Calculations on C9H16O5Si2 (C2/c, no. 15) with r2SCAN+rVV10 yield a dE_g/dP of 191 meV/GPa, a calculated V(dE_g/dV) of -2.32 eV, a calculated direct band gap deformation potential ∂Eg,dir/∂ln V of -1.86 eV and an incompressibility K of 12.2 GPa.

With r2SCAN+rVV10, we obtain for rubidium pentasulfide (Rb2S5) (P2_12_12_1, no. 19) a dE_g/dP of -18.1 meV/GPa, a calculated V(dE_g/dV) of 0.29 eV, a calculated direct band gap deformation potential ∂Eg,dir/∂ln V of 0.55 eV and an incompressibility K of 16.2 GPa.